Calculated properties

| Formula | System | Theory | Remark | Result |
|---|---|---|---|---|
| a-In–Ga–Zn–O with cation ratio In:Ga:Zn = 2:1:2 | O atom (bonded to 2 In and 1 Ga; 3.12 Å from the defect) at an O vacancy (charge 0; the missing O was bonded to 3 In and 1 Ga; nearest metals Ga at 1.6 Å, In at 1.9 Å, In at 2.4 Å, In at 2.4 Å and Ga at 3.5 Å) | HSE06 on r2SCAN geometries | such values missed their lab check; a learned potential made the glass | quadrupole coupling C_Q of ¹⁷O 6.05 MHz |
| a-InGaZnO4 model prepared by cooling at 270 K/ps | O atom (bonded to 1 In and 3 Zn; 2.67 Å from the defect) at an O vacancy holding two H (charge 0; as two H on metals; the missing O was bonded to 1 In, 1 Ga and 2 Zn; nearest metals Ga at 1.8 Å, Zn at 2.0 Å, In at 2.2 Å, Zn at 2.3 Å and In at 3.6 Å) | r2SCAN meta-GGA | such values missed their lab check; a learned potential made the glass | quadrupole coupling C_Q of ¹⁷O 1.29 MHz; field-gradient asymmetry η 0.44 |
| amorphous In-Ga-Zn oxide (In:Ga:Zn = 2:1:1) | O atom (bonded to 2 In, 1 Ga and 1 Zn; to 2 In and 1 Ga without the defect; 2.13 Å from the defect) at an O vacancy (charge 0; the missing O was bonded to 3 In and 1 Ga; nearest metals In at 1.5 Å, In at 1.9 Å, Ga at 2.4 Å, In at 2.8 Å and Zn at 3.2 Å) | r2SCAN meta-GGA | such values missed their lab check; a learned potential made the glass; includes a lasting rearrangement of the glass | quadrupole coupling C_Q of ¹⁷O 4.23 MHz; field-gradient asymmetry η 0.36 |
| a-In–Ga–Zn–O with cation ratio In:Ga:Zn = 2:2:1 | O atom (bonded to 1 In and 2 Ga at 1.88 to 2.12 Å), defect-free, melt-quenched sample 7 | HSE06 on r2SCAN geometries | such values missed their lab check; a learned potential made the glass | quadrupole coupling C_Q of ¹⁷O 5.45 MHz |